First-principles data

Q: What does HSE06 give for Sc2Zr2N3(001) in C2/m (10.9 Å thick layer)?
A: The E_vac − E_F is 3.46 eV.

Q: What does BEEF-vdW give for RuIrCo3(010) in Imm2 (3.5 Å thick layer)?
A: The E_vac − E_F is 4.96 eV.

Q: What does HSE06 give for CaRu2C2(100) in I4/mmm (7.5 Å thick layer)?
A: The E_vac − E_F is 4.45 eV.

Task: estimate the AM05 result for a (001)-oriented slab of LaAuIn (thickness: approx. 12 Å, indexing: ordered cell, substitution: Ca for outermost La).
Answer: E_vac − E_F 2.38 eV

Task: estimate the r2SCAN result for a (010) film of AgAuCuSn (about 9 Å thick (on the ordered crystal's own axes), with Ni for the outermost Ag).
Answer: E_vac − E_F 4.63 eV

Task: estimate the HSE06 result for a (101)-oriented slab of Nb2Cu (ca. 8 Å thick, outermost copper exchanged for lithium).
Answer: E_vac − E_F 3.20 eV

Q: What does HISS give for a (101)-oriented slab of SrNi4Sn2 (ca. 8 Å thick, outermost nickel exchanged for palladium)?
A: The E_vac − E_F is 3.71 eV.

Task: estimate the HSE06 result for PdAu2Cu2Zn2(001) in C2/m (18.8 Å thick layer).
Answer: E_vac − E_F 4.43 eV

Task: estimate the r²SCAN+SOC result for SrLa5Au6(010) in Cmmm (7.9 Å thick layer).
Answer: E_vac − E_F 2.85 eV

Q: What does r2SCAN give for Ta4MoC4(100) in I4/m (3.5 Å thick layer)?
A: The E_vac − E_F is 4.02 eV.

Q: What does LDA give for Y3ZnGa3Ge2(10-10) in P-62m (6.1 Å thick layer)?
A: The E_vac − E_F is 3.30 eV.

Task: estimate the PBEsol result for Ir2Co2NiAl5(110) in P2/m (5.3 Å thick layer).
Answer: E_vac − E_F 4.54 eV